Simulation summary

DFT (PBEsol) predicts that the (11-20) surface of MgMnMo2N4 (P-3m1) (5.7 Å film) has a mean nearest-neighbor separation of 2.002 Å, a height difference between the highest and lowest nuclei in the film of 4.252 Å and a shortest interatomic distance of 1.924 Å.

DFT (PBE) predicts that the ordered GeS0.75Se1.25(100) surface (C2) (film 10.2 angstroms in thickness) has a mean nearest-neighbor separation of 2.315 Å, a height difference between the highest and lowest nuclei in the film of 10.30 Å and a shortest interatomic distance of 2.229 Å.

rev-vdW-DF2 gives a sheet of Ge2SbAlSe5 (P3m1) (2 layers) a mean nearest-neighbor separation of 2.729 Å, a distance between the outermost atomic planes of 28.99 Å and an average interlayer spacing of 15.95 Å.

DFT (PBEsol) predicts that the Cd2PI(11-20) surface (P3m1) (film 4.3 angstroms in thickness) has a mean nearest-neighbor separation of 2.538 Å, a height difference between the highest and lowest nuclei in the film of 3.038 Å and a shortest interatomic distance of 2.435 Å.